Relaxed structures from a DFT study of Bi on P's site at the In core of the 30° Shockley partial in InP (F-43m)

They can include metastable forms and reference structures, such as a clean host or a free molecule. Learned potentials proposed many of the starting structures, and made any amorphous part.

The defect in the dipole's cell (BiIn288P287), relaxed in r2SCAN:
576
Lattice="22.3452 -20.4671 0.9988 21.172 20.4671 -0.9253 0 0 16.707" pbc="T T T"
P 13.006 9.781 -0.406
P 27.512 9.774 -0.252
In 15.437 10.618 -0.277
In 29.904 10.647 -0.336
P 15.466 13.176 -0.256
P 17.896 6.383 -0.227
P 25.143 6.372 -0.189
In 20.314 7.226 -0.189
In 27.549 7.217 -0.246
P 20.284 9.781 -0.208
In 22.697 10.628 -0.2
P 22.697 13.184 -0.165
In 17.886 14.039 -0.176
In 25.102 14.035 -0.197
In 25.219 3.817 -0.125
P 17.961 16.6 -0.085
P 25.129 16.591 -0.116
In 20.384 17.473 -0.061
In 15.859 0.44 0.035
In 22.936 0.412 0.028
P 13.522 -0.481 0.14
In 27.997 -2.981 0.24
In 13.547 -3.035 0.294
P 30.498 -7.265 0.392
P 32.919 -3.826 0.364
In 11.174 -6.566 0.486
In 32.914 -6.388 0.481
P 11.225 -4.05 0.495
P 8.734 -7.279 0.622
In 6.345 -3.004 0.739
In 35.393 -3.167 0.79
P 6.397 -0.442 0.872
In 4.064 0.469 0.992
Bi 35.445 -0.361 1.114
P 42.964 -0.436 1.098
In 40.569 0.436 1.175
P 4.409 3.003 1.243
In 6.86 3.831 1.304
P 6.922 6.386 1.42
In 35.932 3.865 1.525
P 9.978 -0.637 1.631
P 35.97 6.428 1.558
In 9.36 7.199 1.618
P 11.894 2.919 1.717
P 33.49 3.212 1.736
In 31.142 7.295 1.711
P 31.127 9.841 1.735
In 11.794 10.659 1.666
In 14.304 3.823 1.844
P 14.246 6.378 1.764
P 28.762 6.385 1.838
P 16.656 9.777 1.823
In 26.31 10.626 1.843
In 28.829 3.823 1.907
P 21.525 6.375 1.906
In 16.672 7.221 1.852
In 23.937 7.221 1.899
P 23.903 9.778 1.884
In 19.074 10.63 1.88
P 19.091 13.189 1.914
P 26.304 13.182 1.875
In 21.505 14.044 1.932
P 31.141 -0.473 2.026
P 19.184 2.973 1.955
P 26.428 2.968 1.968
In 21.597 3.82 1.973
P 21.565 16.602 2.022
In 23.976 17.468 1.998
P 24.169 -0.443 2.113
In 12.246 0.409 2.143
In 19.345 0.424 2.135
In 26.57 0.413 2.078
In 21.939 -16.617 2.248
P 16.945 -0.428 2.185
P 19.529 -17.47 2.294
P 22.009 -14.058 2.334
In 24.423 -13.211 2.34
In 21.994 -6.392 2.34
P 21.926 -3.838 2.264
In 17.101 -2.981 2.299
In 24.34 -2.994 2.272
In 17.198 -13.188 2.397
P 24.444 -10.652 2.372
P 17.2 -10.634 2.427
In 19.61 -9.791 2.376
In 26.864 -9.81 2.418
P 26.85 -7.252 2.387
P 19.582 -7.236 2.358
In 14.751 -6.402 2.448
P 14.707 -3.846 2.408
P 29.229 -3.845 2.361
In 31.655 -2.957 2.399
In 29.271 -6.401 2.463
In 9.962 -3.102 2.477
In 33.257 0.797 2.488
P 31.725 -10.696 2.562
In 12.373 -9.815 2.568
P 12.355 -7.265 2.61
P 34.161 -7.237 2.601
In 7.53 -6.433 2.718
In 36.607 -6.442 2.84
P 7.559 -3.882 2.776
In 7.829 0.43 2.802
P 36.659 -3.891 2.915
In 39.092 -3.005 3.005
P 2.981 -0.439 3.099
P 39.375 -0.456 3.245
In 0.593 0.436 3.157
In 36.996 0.427 3.4
P 8.138 2.929 3.376
P 37.111 3.003 3.6
In 10.595 3.723 3.745
P 10.586 6.305 3.729
In 34.777 7.276 3.662
P 32.335 6.565 3.821
In 13.003 7.206 3.835
P 13.008 9.777 3.773
In 29.922 10.663 3.836
In 32.36 4.046 3.866
In 27.556 7.237 3.926
P 27.523 9.793 3.922
In 15.437 10.616 3.907
P 15.466 13.173 3.938
P 15.528 2.968 3.97
P 30.033 2.97 3.991
In 17.956 3.813 4.028
In 25.218 3.82 4.048
P 17.891 6.369 3.952
P 25.152 6.377 3.985
In 20.309 7.22 3.989
P 20.288 9.778 3.968
In 22.701 10.632 3.976
P 22.715 13.191 4.009
In 17.883 14.04 4.005
In 25.124 14.05 3.978
P 22.815 2.969 4.069
P 17.941 16.599 4.098
P 25.192 16.613 4.056
In 20.363 17.463 4.118
P 27.681 -0.461 4.225
P 20.579 -0.44 4.209
In 15.66 0.424 4.237
In 22.972 0.417 4.193
In 30.059 0.384 4.168
P 23.135 -17.473 4.333
In 25.554 -16.611 4.339
In 20.719 -2.991 4.347
In 18.331 -16.606 4.399
P 25.631 -14.054 4.433
In 20.802 -13.201 4.428
P 23.204 -7.243 4.437
In 18.377 -6.393 4.45
P 25.556 -3.851 4.381
P 18.317 -3.84 4.38
In 27.975 -3.002 4.423
P 13.221 -0.436 4.369
P 18.394 -14.047 4.473
In 28.055 -13.209 4.5
P 20.813 -10.643 4.463
P 28.092 -10.647 4.517
In 16.001 -9.793 4.526
In 23.227 -9.799 4.457
P 15.974 -7.242 4.519
In 25.623 -6.405 4.464
P 32.984 -3.729 4.546
In 13.475 -2.986 4.475
P 13.602 -10.648 4.622
In 30.52 -9.798 4.629
P 30.532 -7.225 4.568
In 11.112 -6.356 4.671
In 32.953 -6.316 4.655
P 11.057 -3.765 4.688
P 8.73 -7.251 4.797
In 6.434 -2.997 4.905
In 35.451 -2.96 4.993
P 6.745 -0.439 4.995
In 4.301 0.429 5.131
In 33.558 0.691 5.234
P 42.9 -0.446 5.289
In 40.513 0.427 5.365
P 4.45 2.983 5.409
P 35.807 -0.456 5.49
In 6.887 3.818 5.461
P 6.936 6.38 5.583
In 35.956 3.93 5.699
P 35.976 6.472 5.749
In 9.367 7.206 5.785
In 11.797 10.673 5.837
P 11.843 2.885 5.925
P 33.565 3.152 5.909
P 14.233 6.355 5.945
In 31.126 7.325 5.928
P 31.121 9.863 5.925
In 14.276 3.792 6.033
P 28.752 6.396 6.014
In 16.662 7.206 6.028
P 16.656 9.764 5.999
In 26.31 10.62 6.02
P 19.192 2.971 6.128
P 26.412 2.971 6.146
In 21.604 3.818 6.149
In 28.808 3.836 6.053
P 21.529 6.373 6.081
In 23.939 7.219 6.072
P 23.903 9.775 6.06
In 19.074 10.623 6.053
P 19.099 13.182 6.085
P 26.298 13.175 6.058
In 21.512 14.042 6.103
P 31.437 -0.385 6.222
P 21.577 16.6 6.183
In 23.986 17.477 6.153
P 16.968 -0.438 6.281
P 24.127 -0.449 6.315
In 19.363 0.422 6.27
In 26.511 0.417 6.3
In 21.928 -16.613 6.426
P 19.522 -17.479 6.472
P 22.003 -14.055 6.511
In 24.417 -13.198 6.518
P 24.447 -10.641 6.548
P 19.58 -7.234 6.544
In 21.991 -6.394 6.522
P 14.708 -3.855 6.535
P 21.921 -3.841 6.451
P 29.253 -3.818 6.534
In 17.101 -2.989 6.455
In 24.333 -2.997 6.456
In 17.21 -13.178 6.576
P 17.203 -10.626 6.613
In 19.612 -9.788 6.557
In 26.869 -9.797 6.597
P 26.865 -7.238 6.562
In 14.756 -6.409 6.606
In 29.289 -6.381 6.637
In 31.675 -2.911 6.578
In 12.105 0.402 6.564
P 31.731 -10.687 6.735
In 12.373 -9.819 6.704
P 12.358 -7.27 6.699
P 34.162 -7.219 6.773
In 7.525 -6.448 6.907
In 9.927 -3.1 6.916
In 36.596 -6.4 7.008
P 7.528 -3.901 6.997
P 36.647 -3.841 7.1
In 39.086 -2.99 7.192
P 3.02 -0.428 7.185
In 7.688 0.449 7.227
In 0.626 0.437 7.27
P 39.307 -0.437 7.444
In 36.911 0.461 7.589
P 8.095 2.967 7.577
P 9.936 -0.628 7.741
P 37.105 3.015 7.766
In 34.755 7.298 7.848
In 10.565 3.745 7.94
P 10.578 6.323 7.906
P 13.008 9.787 7.945
In 32.355 3.929 7.995
P 32.345 6.48 7.982
In 13 7.215 8.009
In 29.901 10.654 8.025
P 15.557 2.972 8.142
P 17.9 6.378 8.126
In 27.545 7.221 8.112
P 20.288 9.779 8.144
P 27.51 9.778 8.104
In 15.438 10.627 8.073
P 15.471 13.188 8.091
In 30.158 0.456 8.25
P 29.995 3.006 8.151
In 17.971 3.829 8.199
In 25.216 3.819 8.233
P 25.14 6.374 8.167
In 20.317 7.224 8.163
In 22.7 10.626 8.152
P 22.702 13.182 8.187
In 17.894 14.041 8.173
In 25.106 14.035 8.155
P 25.133 16.59 8.235
P 22.809 2.966 8.252
P 17.971 16.599 8.259
In 20.394 17.469 8.287
P 20.527 -0.435 8.399
P 27.769 -0.436 8.363
In 15.86 0.44 8.388
In 22.93 0.413 8.39
P 23.147 -17.473 8.496
In 25.567 -16.612 8.496
In 20.699 -2.986 8.526
P 13.523 -0.48 8.493
In 18.336 -16.615 8.577
P 25.635 -14.055 8.598
In 20.802 -13.203 8.608
P 20.819 -10.645 8.64
In 23.232 -9.797 8.636
P 23.215 -7.24 8.613
In 18.362 -6.388 8.629
In 25.633 -6.396 8.639
P 18.292 -3.832 8.56
P 25.574 -3.839 8.556
In 13.548 -3.034 8.647
In 27.994 -2.981 8.594
P 18.395 -14.054 8.652
In 28.063 -13.221 8.666
P 28.093 -10.656 8.691
In 15.984 -9.789 8.706
P 15.953 -7.233 8.701
P 30.529 -7.229 8.745
P 32.975 -3.744 8.722
P 13.571 -10.614 8.804
In 30.52 -9.802 8.804
In 11.174 -6.564 8.838
In 32.95 -6.324 8.835
P 11.226 -4.049 8.848
P 8.733 -7.273 8.979
In 6.348 -3.004 9.09
In 35.419 -2.925 9.176
P 6.404 -0.442 9.223
In 4.074 0.472 9.34
P 42.975 -0.44 9.44
In 40.579 0.425 9.497
P 35.597 -0.39 9.597
P 4.415 3.006 9.595
In 6.865 3.835 9.656
P 6.926 6.391 9.773
In 35.929 3.896 9.873
P 35.967 6.447 9.913
P 9.979 -0.637 9.985
In 9.363 7.206 9.97
In 11.798 10.669 10.015
P 11.895 2.92 10.07
P 33.524 3.136 10.068
P 14.247 6.378 10.114
In 31.139 7.298 10.077
P 31.125 9.843 10.095
In 14.305 3.823 10.197
P 28.759 6.388 10.195
In 16.674 7.218 10.201
P 16.661 9.773 10.166
P 23.902 9.78 10.24
In 19.077 10.629 10.23
In 26.309 10.628 10.199
P 26.303 13.184 10.231
P 19.183 2.972 10.31
P 26.426 2.97 10.325
In 21.595 3.821 10.329
In 28.825 3.827 10.265
P 21.524 6.376 10.261
In 23.935 7.224 10.255
P 19.096 13.187 10.263
In 21.509 14.042 10.283
In 23.981 17.467 10.349
P 31.26 -0.454 10.358
In 26.571 0.415 10.445
P 21.572 16.599 10.371
P 16.942 -0.428 10.54
P 24.171 -0.442 10.472
In 12.247 0.41 10.496
In 19.342 0.424 10.492
P 19.538 -17.482 10.644
In 21.943 -16.617 10.597
P 21.926 -3.838 10.618
In 24.339 -2.993 10.627
P 22.009 -14.059 10.686
In 17.199 -13.189 10.749
In 24.424 -13.209 10.693
P 24.446 -10.651 10.725
In 19.609 -9.792 10.729
P 19.582 -7.236 10.711
P 26.857 -7.248 10.739
In 21.994 -6.392 10.693
P 29.233 -3.84 10.714
In 17.101 -2.981 10.654
In 31.654 -2.954 10.75
In 33.505 0.665 10.696
P 17.201 -10.634 10.78
In 26.867 -9.807 10.77
In 14.75 -6.401 10.802
In 29.279 -6.397 10.814
P 14.707 -3.845 10.763
In 9.962 -3.101 10.831
P 31.73 -10.686 10.914
In 12.369 -9.808 10.923
P 34.166 -7.223 10.949
P 12.353 -7.259 10.965
In 7.529 -6.429 11.075
P 7.558 -3.879 11.131
In 36.603 -6.406 11.165
P 36.669 -3.846 11.24
In 7.83 0.43 11.156
In 39.114 -3.007 11.352
P 2.994 -0.441 11.445
In 0.611 0.437 11.494
P 39.386 -0.457 11.565
In 36.992 0.376 11.626
P 8.138 2.929 11.729
P 37.106 2.961 11.916
In 34.768 7.283 12.014
In 10.595 3.722 12.097
P 10.586 6.305 12.08
P 13.008 9.775 12.121
In 32.385 3.986 12.188
P 32.343 6.517 12.162
In 13.003 7.205 12.185
In 15.438 10.613 12.243
In 29.92 10.666 12.193
P 15.527 2.968 12.323
P 30.04 2.965 12.338
P 17.889 6.37 12.305
P 25.149 6.38 12.34
In 20.308 7.221 12.343
In 27.552 7.239 12.282
P 20.286 9.779 12.323
P 27.521 9.795 12.278
In 22.699 10.633 12.331
P 15.468 13.169 12.252
In 25.122 14.052 12.333
P 22.813 2.97 12.424
In 17.954 3.814 12.383
In 25.215 3.823 12.403
P 22.713 13.193 12.365
In 17.884 14.036 12.352
P 17.95 16.594 12.447
P 25.19 16.614 12.413
In 22.97 0.418 12.548
In 30.131 0.383 12.492
In 20.371 17.459 12.468
P 27.736 -0.452 12.567
P 20.577 -0.439 12.564
In 15.659 0.424 12.591
P 23.141 -17.472 12.681
In 18.323 -16.624 12.739
In 25.559 -16.61 12.69
P 18.317 -3.84 12.734
P 25.562 -3.847 12.733
In 20.719 -2.99 12.701
P 13.22 -0.435 12.723
P 18.391 -14.061 12.823
P 25.633 -14.054 12.785
In 20.798 -13.207 12.78
P 20.812 -10.647 12.815
In 23.227 -9.8 12.809
P 23.206 -7.243 12.789
In 18.377 -6.393 12.802
In 25.626 -6.403 12.815
In 13.475 -2.986 12.83
In 27.981 -2.996 12.776
In 28.057 -13.209 12.853
P 28.093 -10.647 12.869
In 16 -9.794 12.879
P 15.974 -7.243 12.872
P 30.534 -7.226 12.921
P 32.997 -3.735 12.893
P 13.598 -10.643 12.975
In 30.521 -9.799 12.983
In 11.111 -6.355 13.028
In 32.956 -6.321 13.01
P 11.056 -3.764 13.043
P 8.729 -7.249 13.153
In 6.433 -2.996 13.261
In 35.473 -2.983 13.34
P 6.743 -0.438 13.349
In 4.298 0.428 13.487
In 33.614 0.655 13.496
P 42.926 -0.45 13.621
P 35.878 -0.476 13.744
In 40.55 0.431 13.678
P 4.448 2.982 13.763
In 6.885 3.814 13.814
P 6.933 6.375 13.936
In 35.957 3.925 14.011
P 35.976 6.469 14.088
In 9.365 7.198 14.138
P 33.581 3.104 14.243
In 11.794 10.656 14.188
P 11.842 2.885 14.278
P 14.231 6.355 14.298
In 31.135 7.307 14.262
P 16.65 9.769 14.346
P 31.124 9.849 14.271
In 14.274 3.792 14.386
In 28.813 3.832 14.397
P 21.526 6.375 14.436
P 28.755 6.392 14.363
In 16.659 7.21 14.38
In 23.937 7.22 14.428
P 23.901 9.776 14.416
In 19.07 10.625 14.407
In 26.308 10.621 14.375
P 19.092 13.184 14.44
P 26.296 13.176 14.413
P 19.191 2.973 14.483
P 26.416 2.969 14.494
In 21.602 3.82 14.504
In 21.506 14.044 14.458
P 21.572 16.603 14.542
In 23.982 17.478 14.509
P 16.966 -0.438 14.635
P 31.493 -0.39 14.562
In 19.361 0.423 14.625
In 26.529 0.414 14.633
P 24.141 -0.447 14.659
P 19.527 -17.476 14.815
In 21.933 -16.612 14.773
P 21.924 -3.839 14.804
In 17.101 -2.989 14.809
In 24.337 -2.996 14.808
P 22.005 -14.054 14.862
In 17.21 -13.179 14.923
In 24.418 -13.198 14.87
P 24.446 -10.641 14.9
In 19.612 -9.788 14.909
In 26.868 -9.8 14.948
P 19.581 -7.233 14.896
P 26.862 -7.239 14.914
In 21.993 -6.393 14.874
P 14.708 -3.856 14.888
P 29.255 -3.822 14.885
In 31.68 -2.925 14.919
In 12.103 0.402 14.918
P 17.203 -10.626 14.963
In 14.756 -6.41 14.959
In 29.286 -6.385 14.987
P 31.726 -10.697 15.088
In 12.373 -9.821 15.059
P 12.357 -7.272 15.053
P 34.158 -7.241 15.126
In 36.606 -6.46 15.338
In 7.523 -6.447 15.262
In 9.925 -3.1 15.271
P 7.526 -3.901 15.352
P 36.671 -3.915 15.416
In 39.091 -3.008 15.544
P 3.011 -0.427 15.541
In 0.614 0.437 15.628
In 7.683 0.447 15.583
In 37.092 0.542 15.728
P 39.409 -0.457 15.77
P 8.092 2.965 15.932
P 9.933 -0.628 16.096
P 37.136 3.07 16.084
In 34.762 7.285 16.199
In 10.562 3.742 16.295
In 32.359 3.92 16.32
P 10.576 6.319 16.26
P 32.349 6.472 16.32
In 12.998 7.211 16.364
P 15.556 2.973 16.496
P 29.998 3.002 16.496
In 30.167 0.454 16.569
P 22.812 2.966 16.603
In 17.97 3.833 16.553
P 20.532 -0.434 16.749
P 27.774 -0.437 16.7
In 25.561 -16.617 16.85
P 23.139 -17.474 16.85
In 18.363 -16.581 16.921
P 18.293 -3.832 16.913
P 25.576 -3.838 16.908
In 20.701 -2.986 16.878
P 25.629 -14.062 16.951
P 18.407 -14.029 17.003
In 20.814 -13.19 16.961
In 28.056 -13.232 17.02
P 28.08 -10.671 17.044
P 20.823 -10.635 16.993
In 23.236 -9.793 16.989
P 23.216 -7.237 16.966
In 18.362 -6.389 16.982
In 25.634 -6.394 16.992
In 15.984 -9.791 17.058
P 15.954 -7.235 17.054
P 13.574 -10.625 17.156
In 30.505 -9.83 17.158
